Computed values

F5LiTe in C2, gap: HSE06, wavelength: 532, thickness: 500 / r2SCAN with independent particles and HSE06's gap, at 532 nm / refractive index at a wavelength of 532 nm 1.60 / optical anisotropy Δn (532 nm) 0.092